{"formula": "amorphous SiO2 with 4.1×10¹⁴ OH/cm²", "case": "reaction O-H* + RuCp2 → O-Ru(C5H5)* + CpH (RuCp2 = bis(cyclopentadienyl)ruthenium), 1.45 nm² cell", "xc": "HSE06-D3(BJ)//r²SCAN+rVV10", "remark": "r2SCAN+rVV10 missed its lab check on barriers; one patch of a glass that a learned potential made; the reference surface relaxed to a lower form; the slab has a lower form", "transition-state energy (relative to the separated reactants) [eV]": 0.77}
{"formula": "W(110) (clean surface)", "case": "reaction Mo(MeCp)(CO)2(NO) → O* + C8H7MoNO2* (Mo(MeCp)(CO)2(NO) = dicarbonyl(methylcyclopentadienyl)(nitrosyl)molybdenum) at a full inhibitor layer of butanethiol (bound by BuSH → C4H9* + S* + ½ H2; 2.7 per nm²), 1.48 nm² cell", "xc": "optB88-vdW//r²SCAN+rVV10", "remark": "not checked against measurements; its electronic state is in doubt; the inhibitors move aside, over an unknown barrier; the top may be a constrained point on the way into the layer", "transition-state energy (relative to the separated reactants) [eV]": -0.16}
{"formula": "phosphosilicate glass with one P to eight Si (modelled as Si32P4O74)", "case": "reaction P-O + HCl → P-Cl + H-O of one molecule with one P-O bond, at one 1.6 Å bond picked for a low transition state, with the attacked P bonded to 4 O, and the leaving O to 2 P at an angle of 133° to the bond", "xc": "rev-vdW-DF2 on r²SCAN+rVV10 geometries", "remark": "barely checked against measurements; the glass is a bond-switching model; other bonds change too; probably about 0.2 eV too low, to judge by coupled cluster on molecules; the highest of 2 saddles; a higher saddle may lie on the way", "transition-state energy (relative to the free gas and the empty glass) [eV]": 1.21, "activation barrier (from the molecule's lowest state beside the bond) [eV]": 1.38}
{"formula": "a-Si3N4 with 4.3 NH2/nm² and 4.3 NH/nm²", "case": "reaction RuO4 → RuO4* (in which the surface's Si-N bond parts) at a full inhibitor layer of trichloro(propyl)silane (bound by Si(nPr)Cl3 + H* → SiC3H7Cl2* + HCl; 2.6 per nm²), less one molecule per cell,, 1.16 nm² cell", "xc": "HSE06-D3(BJ)//r²SCAN+rVV10", "remark": "not checked against measurements; a structure isn't fully relaxed; from a constrained structure, not a true saddle; its edge-sharing tetrahedra may be unusually reactive; its electronic state is in doubt; one patch of a glass that a learned potential made; the slab has a lower form", "transition-state energy (relative to the separated reactants) [eV]": 3.21, "activation barrier (from the adsorbed state) [eV]": 3.70, "shift of the transition-state energy by the inhibitor (inhibited less uninhibited surface, each at its best site) [eV]": 2.65}
{"formula": "bare TiN(100)", "case": "reaction RuCp2 → C10H9Ru* + H* (by C-H scission, with the H going to the surface's N; RuCp2 = bis(cyclopentadienyl)ruthenium) at a full inhibitor layer of ethanol (bound by EtOH → C2H5O* + ½ H2; 6.7 per nm²), 1.78 nm² cell", "xc": "optB88-vdW//r²SCAN+rVV10", "remark": "not checked against measurements; from a constrained structure, not a true saddle", "transition-state energy (relative to the separated reactants) [eV]": 3.88, "activation barrier (from the adsorbed state) [eV]": 4.49, "shift of the transition-state energy by the inhibitor (inhibited less uninhibited surface, each at its best site) [eV]": 3.57}
{"formula": "amorphous hydrogenated silicon-rich nitride (SiN:H) with 13 atomic percent hydrogen (simulation cell Si52N56H16)", "case": "reaction Si-N + HF → Si-F + H-N of one molecule with one Si-N bond, at one 1.79 Å bond picked for a low product, with the attacked Si bonded to 3 N and 1 Si, and the leaving N to 3 Si at angles of 111° and 128° to the bond", "xc": "r²SCAN on r²SCAN+rVV10 geometries", "remark": "barely checked against measurements; the glass is a bond-switching model; probably about 0.2 eV too low, to judge by coupled cluster on molecules; the highest of 2 saddles", "transition-state energy (relative to the free gas and the empty glass) [eV]": 0.29, "activation barrier (from the molecule's lowest state beside the bond) [eV]": 0.40}
{"formula": "bare Cu(111)", "case": "reaction Si2Cl6 → Si2Cl5* + Cl*, 0.88 nm² cell", "xc": "r²SCAN+rVV10", "remark": "this method missed its lab check on barriers", "transition-state energy (relative to the separated reactants) [eV]": -0.01}
{"formula": "amorphous TiO2 with 4.1×10¹⁴ OH/cm²", "case": "reaction O-H* + Ru(tmm)(CO)3 → O-Ru(CO)3(tmm·H)* (Ru(tmm)(CO)3 = tricarbonyl(trimethylenemethane)ruthenium) at a full inhibitor layer of acetylacetone (enol) (bound by Hacac + OH* → C5H7O2* + H2O; 2.0 per nm²), less one molecule per cell,, 1.46 nm² cell", "xc": "rev-vdW-DF2//r²SCAN+rVV10", "remark": "not checked against measurements; one patch of a glass that a learned potential made", "transition-state energy (relative to the separated reactants) [eV]": 0.47, "activation barrier (from the adsorbed state) [eV]": 1.09, "shift of the transition-state energy by the inhibitor (inhibited less uninhibited surface, each at its best site) [eV]": 0.12, "reaction energy (from the separated reactants to the adsorbed products) [eV]": -0.32}
{"formula": "amorphous Al2O3 with 7.2×10¹⁴ OH/cm²", "case": "reaction O-H* + SiH4 → O-SiH3* + H2, 1.11 nm² cell", "xc": "ωB97M-V//r²SCAN+rVV10", "remark": "r2SCAN+rVV10 missed its lab check on barriers; a higher saddle may lie on the way; an unconfirmed saddle; one patch of a glass that a learned potential made; other bonds change too; the slab has a lower form", "transition-state energy (relative to the separated reactants) [eV]": 0.55}
{"formula": "fluorine-doped silicate glass (SiOF) with 7 at% F (Si36F8O68 supercell)", "case": "reaction Si-F + HCl → Si-Cl + HF of one molecule with one Si-F bond, lowest found in a search over such bonds", "xc": "PBE0-D3(BJ) on r²SCAN+rVV10 geometries", "remark": "barely checked against measurements; the glass is a bond-switching model; probably about 0.2 eV too low, to judge by coupled cluster on molecules", "transition-state energy (relative to the free gas and the empty glass) [eV]": 1.51}
{"formula": "Mo(110) (clean surface)", "case": "reaction Mo(CO)6 → Mo(CO)5* + CO* at a full inhibitor layer of hexafluoroacetylacetone (enol) (bound by Hhfac → C5HO2F6* + ½ H2; 2.6 per nm²), 1.54 nm² cell", "xc": "optB88-vdW//r²SCAN+rVV10", "remark": "not checked against measurements; the inhibitors move aside, over an unknown barrier; the top may be a constrained point on the way into the layer", "transition-state energy (relative to the separated reactants) [eV]": 3.51, "shift of the transition-state energy by the inhibitor (inhibited less uninhibited surface, each at its best site) [eV]": 7.83}
{"formula": "hydrogenated amorphous silicon carbonitride (SiCN:H) with 21% H (modelled as Si46N32C26H28)", "case": "reaction Si-C + HF → Si-F + H-C of one molecule with one Si-C bond, at one 1.96 Å bond picked for a low transition state, with the attacked Si bonded to 1 N and 3 C, and the leaving C to 4 Si at angles of 85°, 110° and 132° to the bond", "xc": "r²SCAN+rVV10", "remark": "barely checked against measurements; the glass is a bond-switching model; this glass's gap and easiest reactions may be those of defects; probably about 0.2 eV too low, to judge by coupled cluster on molecules", "transition-state energy (relative to the free gas and the empty glass) [eV]": 0.17, "activation barrier (from the molecule's lowest state beside the bond) [eV]": 0.96}
{"formula": "Cu2O(100) slab with 5.6 bridge-bonded OH per nm² (native Cu oxide model)", "case": "reaction O-H* + Ru(cymene)(chd) → O-Ru(chd)(cymene·H)* (Ru(cymene)(chd) = (1,3-cyclohexadiene)(p-cymene)ruthenium), 1.43 nm² cell", "xc": "r²SCAN+rVV10", "remark": "this method missed its lab check on barriers; a lower path may exist", "transition-state energy (relative to the separated reactants) [eV]": 0.55}
{"formula": "borosilicate glass (Si30B8O72 model, Si:B = 15:4)", "case": "reaction B-O + HF → B-F + H-O of one molecule with one B-O bond, lowest found in a search over such bonds", "xc": "r²SCAN on r²SCAN+rVV10 geometries", "remark": "barely checked against measurements; the glass is a bond-switching model; probably about 0.2 eV too low, to judge by coupled cluster on molecules", "transition-state energy (relative to the free gas and the empty glass) [eV]": 0.43}
{"formula": "organosilicate glass (SiCOH) with 25% of the bridging O atoms replaced by CH2 (Si32C16O48H32 supercell)", "case": "reaction Si-C + H2 → Si-H + H-C of one molecule with one Si-C bond, mean over 3 typical bonds", "xc": "r²SCAN on r²SCAN+rVV10 geometries", "remark": "barely checked against measurements; the glass is a bond-switching model; probably about 0.2 eV too low, to judge by coupled cluster on molecules", "transition-state energy (relative to the free gas and the empty glass) [eV]": 3.05, "activation barrier (from the molecule's lowest state beside the bond) [eV]": 3.05}
{"formula": "Ru(0001) (clean surface)", "case": "reaction RuCp2 → C10H9Ru* + H* (by C-H scission; RuCp2 = bis(cyclopentadienyl)ruthenium) at a full inhibitor layer of acetylacetone (enol) (bound by Hacac → C5H7O2* + ½ H2; 2.5 per nm²), 1.57 nm² cell", "xc": "optB88-vdW//r²SCAN+rVV10", "remark": "not checked against measurements; the inhibitors move aside, over an unknown barrier", "transition-state energy (relative to the separated reactants) [eV]": 0.57, "activation barrier (from the adsorbed state) [eV]": 1.51, "shift of the transition-state energy by the inhibitor (inhibited less uninhibited surface, each at its best site) [eV]": 2.13, "reaction energy (from the separated reactants to the adsorbed products) [eV]": 0.26}